{"compound": "monoclinic NiCu₆", "space_group": "C2/m", "system": "-0.75% uniaxial strain along [010]", "method": "HSE06", "calculated electronic band gap [eV]": 0.00}
{"compound": "LaLu3As4", "space_group": "Cmmm", "method": "r2SCAN", "calculated electronic band gap [eV]": 0.00}
{"compound": "Li2AgF3", "space_group": "P-3m1", "system": "at 1.5 GPa", "method": "AM05", "calculated electronic band gap [eV]": 2.08}
{"compound": "AuTlI4", "space_group": "C2/m", "system": "at 0.5 GPa", "method": "MS2", "calculated electronic band gap [eV]": 0.64}
{"compound": "tetragonal Rh₃Mg₂In", "space_group": "P4/mmm", "system": "on the lattice of Rh3Zn2In", "method": "PBEsol", "calculated electronic band gap [eV]": 0.00}
{"compound": "rhombohedral InAl₄P₄Sb", "space_group": "R3m", "method": "r2SCAN", "calculated electronic band gap [eV]": 0.55}
{"compound": "tetragonal Ca₆SnSiO₂", "space_group": "P4/mmm", "method": "HSE06", "calculated electronic band gap [eV]": 0.42}
{"compound": "B2 MnPd", "method": "LDA", "remark": "not the ground state", "calculated electronic band gap [eV]": 0.00, "experiment": "MnPd (P4/mmm): band gap 0 eV (metallic, no gap)"}